rev-vdW-DF2 run on pristine m-HfO2(-111) surface, band of the symmetric N-C stretch of CH3 bonded to N (mixed with the Si-O stretch of O bonded to two Hf and Si; the higher in wavenumber of 2 such; one mode per cell) at the reacting site after the step SiMe2(NMe2)2 → SiMe2(NMe2)* + NMe2*, 1.3 nm² cell (remark: the product may have lower forms) finished: average interatomic distance in the bonds that stretch = 1.454 Å
r2SCAN+rVV10 run on amorphous SiO2 surface carrying 4.1 × 10¹⁴ OH/cm², gain peak (mostly the O-H stretch of hydrogen-bonded OH bonded to Si) in the infrared difference spectrum (after less before, reacting groups only, field normal to the surface, 20 cm-1 line width) of the step O-H* + SiMe3Cl → O-SiMe2Cl* + CH4, 1.5 nm² cell (remark: such values missed their lab check in r2SCAN+rVV10; one small patch, and a learned potential made the glass; the product may have lower forms) finished: ω_harm = 3583 1/cm